DFT results

Q: What does HSE06 hybrid DFT give for a (1 1 0) slab of tetragonal CsClF in #139 (6.0 Å slab)?
A: The ionization potential is 7.03 eV.

Q: What does r2SCAN meta-GGA give for a 2D form of monoclinic MnNi2S6 in #12 (layer count 1)?
A: The ionization potential is 5.90 eV.

Task: estimate the HSEsol result for a (1 0 0) slab of orthorhombic KCuO2 in #63 (6.7 Å slab).
Answer: ionization potential 5.12 eV

Q: What does WC give for a (11-20) slab of rhombohedral CsTlO2 in #166 (7.1 Å slab)?
A: The ionization potential is 4.14 eV.

Task: estimate the HSE12 result for a 2D form of rhombohedral Mg2SeI2 in #166 (layer count 1).
Answer: ionization potential 6.95 eV

Task: estimate the r2SCAN meta-GGA result for a (1 0 0) slab of orthorhombic YCoSn in #62 (3.6 Å slab).
Answer: ionization potential 3.46 eV

Task: estimate the DFT-LDA result for a slab model of the (11-20) surface of KScSe2 (approximately 14 Å thick, indexed in the ordered unit cell, with Rb on the outermost K sites).
Answer: ionization potential 4.16 eV

Q: What does HSE06 hybrid DFT give for a (0 1 0) slab of orthorhombic Rb2CdFCl3 in #71 (12.9 Å slab)?
A: The ionization potential is 7.07 eV.

Task: estimate the r2SCAN meta-GGA result for a neutral Co-on-Mn antisite in a sheet of Mn2CoO6 (27-atom cell) (remark: not the ground state).
Answer: ionization potential 8.42 eV

Q: What does HSE06 hybrid DFT give for a (0 0 1) slab of monoclinic RbSbO2 in #15 (9.3 Å slab)?
A: The ionization potential is 4.91 eV.

Q: What does r2SCAN meta-GGA give for a (0 0 1) slab of cubic CoPTe in #198 (11.5 Å slab)?
A: The ionization potential is 4.90 eV.

Task: estimate the HISS result for a slab model of the (100) surface of Pb4CdTe5 (thickness ≈ 8 Å, indexed as {322} in the underlying cubic cell, Se substituted for the outermost Te).
Answer: ionization potential 5.02 eV